{"formula": "TaWMo2N4", "sg": "P3m1", "case": "-1% uniaxial strain along [0001]", "xc": "PBEsol", "D(E) averaged from about 0.4 eV below to about 0.4 eV above EF [states/eV per atom]": 0.403, "E(ε) − E(0) [meV per atom]": 2.405, "uniaxial stress (+ tensile, − compressive) [GPa]": -7.384}
{"formula": "BiI", "sg": "F-43m", "xc": "AM05", "remark": "doubtful: it includes the strain energy of another functional's geometry", "E − E(C2/m, form 1) [meV per atom]": 893.8}
{"formula": "YInGeSiO7", "sg": "P1", "case": "+2% biaxial strain in the (001) plane, other dimensions held", "xc": "PET-OMat-S+D3(BJ) (machine-learned potential)", "E(ε) − E(0) [meV per atom]": 8.973, "average in-plane stress (tensile positive) [GPa]": 5.262}
{"formula": "ordered HgSe0.25Te0.75", "sg": "P-43m", "case": "-2.4% uniaxial strain along [111]", "xc": "PBE", "lattice parameter a [Å]": 6.541, "mass per unit volume [g/cm³]": 7.507, "average distance from each atom to its closest neighbor [Å]": 2.784, "d_min(Se–first shell) [Å]": 2.740, "mean ε_trans [%]": 0.692}